{"formula": "ThZr2", "sg": "P6/mmm", "case": "(10-11) surface", "xc": "r2SCAN meta-GGA", "work function Φ [eV]": 3.45}
{"formula": "(101)-oriented ω-phase FeCu2Al7 surface", "case": "non-spin-polarized", "xc": "r2SCAN meta-GGA", "work function Φ [eV]": 4.06}
{"formula": "HfPd2Ag2", "sg": "Cmcm", "case": "(010) surface", "xc": "GGA-PBEsol", "work function Φ [eV]": 4.38}
{"formula": "(100)-oriented KBeN surface", "sg": "No. 64", "xc": "r2SCAN meta-GGA", "work function Φ [eV]": 1.74}
{"formula": "(110)-oriented Mo5PtGe2 surface", "sg": "No. 140", "xc": "r2SCAN meta-GGA", "work function Φ [eV]": 4.55}
{"formula": "(10-10)-oriented Lu2ReSi3 surface", "sg": "No. 194", "xc": "r2SCAN meta-GGA", "work function Φ [eV]": 3.12}
{"formula": "(11-22)-oriented Zr5AgIn3 surface", "sg": "No. 193", "xc": "r2SCAN meta-GGA", "work function Φ [eV]": 4.00}
{"formula": "VW", "sg": "Fd-3m", "case": "(111) surface", "xc": "GGA-PBEsol", "work function Φ [eV]": 3.95}
{"formula": "(001)-oriented NbO2 surface", "sg": "No. 141", "xc": "r2SCAN meta-GGA", "work function Φ [eV]": 3.32}
{"formula": "(100)-oriented Ru3Nb4O14 surface", "sg": "No. 136", "xc": "r2SCAN meta-GGA", "work function Φ [eV]": 5.81}
{"formula": "(001)-oriented Sc2GeSe surface", "sg": "No. 141", "xc": "r2SCAN meta-GGA", "work function Φ [eV]": 4.12}
{"formula": "(0001)-oriented Hf2TaW3 surface", "sg": "No. 166", "xc": "r2SCAN meta-GGA", "work function Φ [eV]": 3.01}
{"formula": "Ni2CuSi", "sg": "Fm-3m", "case": "(110) surface, no spin", "xc": "r2SCAN meta-GGA", "work function Φ [eV]": 5.04}
{"formula": "(001)-oriented La3Fe2Sb6 surface", "sg": "No. 11", "xc": "r2SCAN meta-GGA", "work function Φ [eV]": 4.71}
{"formula": "(011)-oriented C54 TiGe2 surface", "xc": "r2SCAN meta-GGA", "work function Φ [eV]": 4.31}
{"formula": "Zr5Ge3", "sg": "I4/mcm", "case": "(100) surface", "xc": "r2SCAN meta-GGA", "work function Φ [eV]": 3.95}